Simulation summary

1. sapphire (aluminum oxide), interstitial Cu atom, total spin moment of 1 μB in the 0 charge state and 0 μB in the -1 charge state, with a metastable structure in the -1 charge state: HISS (remark: one charge is never the lowest (negative U)) configuration-coordinate difference ΔQ between the q = 0 and q = -1 equilibrium geometries 6.38 amu^½ Å, peak atomic displacement for the 0/-1 charge-state pair 0.65 Å